According to r2SCAN ΔSCF on r2SCAN+rVV10 geometries, a C atom (bonded to H and 2 C) of intact adsorbed Pt(MeCp)Me3 on Ru(0001), with a quarter layer of O in hcp hollows (2×2) (coverage 0.99 per nm²) (remark: its lab check passed, but had no case like this; partly dissociated, with a bond stretched by over 18%) has a C 1s BE (vs. EF, one-point calibration to experiment) of 283.30 eV. According to HSE06 ΔSCF on r2SCAN+rVV10 geometries, a C atom (in C7H9Ru; bonded to 3 C and Ru) of the adsorbed product of the step O-H* + Ru(EtCp)2 → O-Ru(EtCp)* + EtCpH on hydroxylated monoclinic HfO₂ (1̄11) facet with 2.3 terminal OH and 2.3 μ-OH groups per nm² (coverage 0.76 per nm²) (remark: its lab check passed, but had no case like this; the product may have lower forms) has a C 1s binding energy (referenced to the vacuum level of the adsorbate-free surface, calibrated to one measured line) of 290.33 eV.